## Pt [Fm-3m, #225], freestanding 0.45-nm-thick (111)-oriented thin film, 2 atomic layers thick, [1-21] transport direction, T = 300 K
GGA-PBEsol results
remark: not checked against measurements
width-normalized ballistic conductance at ΔE_F = -0.2 eV: 11.1 G₀/nm
width-normalized ballistic conductance at ΔE_F = -0.1 eV: 11.8 G₀/nm
width-normalized ballistic conductance at ΔE_F = +0.1 eV: 11.3 G₀/nm
width-normalized ballistic conductance at ΔE_F = +0.2 eV: 9.08 G₀/nm

## Cu2O(100) with bridging OH at an areal density of 5.6/nm², standing in for copper's native oxide, reaction Ru(tmm)(CO)3 → Ru(tmm)(CO)2* + CO (Ru(tmm)(CO)3 = tricarbonyl(trimethylenemethane)ruthenium) at a full inhibitor layer of acetic acid (bound by AcOH + OH* → C2H3O2* + H2O; 5.6 per nm²), less one molecule per cell,, 1.43 nm² supercell
rev-vdW-DF2//r2SCAN+rVV10 results
remark: not checked against measurements
transition-state energy relative to the separated reactants: 2.03 eV
transition-state energy relative to the adsorbed state: 2.60 eV
ΔE_TS, inhibited minus uninhibited surface, each at its best site: 1.11 eV
energy of the adsorbed products relative to the separated reactants: 1.90 eV
reaction energy from the separated reactants to the separated products: 1.80 eV

## (10-10) 180° domain wall in wurtzite Al0.750In0.250N, zigzag-type IDB*, one random solid-solution snapshot, N = 216 sites
r2SCAN+rVV10 results
average length of the bonds formed by Al within a ferroelectric domain: 1.906 Å
average length of the bonds formed by In within a ferroelectric domain: 2.122 Å
average aluminum bond length at the domain wall: 1.898 Å
average indium bond length at the domain wall: 2.127 Å

## MoBr4(ads) → MoBr3(ads) + Br(ads) on Mo(110) at a N precoverage of 8.0 nm⁻², surface cell area 1.12 nm²
harmonic transition-state theory on rev-vdW-DF2 results
remark: this method missed its lab check on clean surfaces' barriers; an adsorbed state may be short-lived; the saddle has no imaginary mode on a rigid slab; the layer rearranges into a higher form than its reference, and a lower one may exist
log10 of the reverse rate coefficient in s⁻¹ per surface site at 300 °C, for unit coverages of the reacting species: 6.2